Crystal	Symmetry	Case	Method	Calculated band gap [eV]
In$_2$Ga$_2$STe$_5$	#8	+4.5% equibiaxial strain in (100), other strain components zero	HSE06 hybrid DFT	0.71
CdIn2SiO6	R-3	-	DD-r²SCANH	3.62
Al4Ge4Te3S	Pm	on the lattice of Ga4Ge4Te3S	rev-vdW-DF2	0.52
Ba2LaTaO6	R-3	at 6 GPa	HSE06@PBE	5.45
PbSn4Se5	C2/m	+2.4% biaxial strain in the (001) plane, other dimensions held	HSE06 hybrid DFT	0.00
BaSrMg$_2$Si$_2$	#99	-	AM05	0.00
TaSn$_2$Pt$_2$S$_{10}$	#12	-	rev-vdW-DF2	0.00
AlB$_4$NP$_4$	#160	-	HISS	0.00
Ta$_8$V	#139	-	DFT-LDA	0.00
C$_6$H$_8$N$_2$O$_2$	#14	pressure: 8 GPa	optB86b-vdW	1.85
NbSnS$_2$Se$_2$	#164	+1% (0001) biaxial strain	v2-sregTM	0.00
HgZn$_3$STe$_3$	#160	+1.5% (0001) biaxial strain	DFT-LDA	0.00
dimorphite (As$_4$S$_3$)	-	pressure: 0.5 GPa	N12	1.93
C$_5$H$_4$N$_2$O$_2$	#11	pressure: 2 GPa	rVV10	2.61
C$_4$Br$_4$S$_3$	#2	+1.5% (010) biaxial strain	r²SCAN+D3(BJ)-ATM	1.53
ordered Sn$_{0.2}$Ge$_{0.8}$Se	#12	+1% strain along [100], no Poisson relaxation	HSE06 hybrid DFT	0.00
Sn2HfS6	-	sheet	HSE06 hybrid DFT	1.93
SiS	#12	-	r²SCAN+rVV10	0.24
ordered In$_{0.5}$Al$_{0.5}$Cl$_3$	#5	uniaxial strain ε = +1.5% along [100]	PBEsol+D3(BJ)	3.71
AlB$_7$P$_6$As$_2$	#156	-	HSE06 hybrid DFT	0.00
LaMn$_7$O$_{12}$	#204	pressure: 6 GPa	r2SCAN meta-GGA	0.00
HgB2GeO6	R-3	-2.25% biaxial strain in the (11-20) plane, other dimensions held	HSE06 hybrid DFT	4.22
MgCd$_2$Te$_3$	#9	-	DFT (PBEsol)	1.23
Ge$_2$PbCl$_7$F	#8	-	HSE06 hybrid DFT	3.20